Computed values

Q: What does PBE0-D3(BJ) give for the gas-phase reaction PMe2(iPr) → PMe2 + iPr?
A: The P-C distance to the leaving ligand in the reactant is 1.859 Å, the total Wiberg-Mayer bond order to the leaving ligand is 0.94, the relaxed force constant of the bond that breaks is 265 N/m, the Bader charge on the leaving ligand in the reactant is -0.47 e and the electronic dissociation energy to unrelaxed fragments is 324 kJ/mol.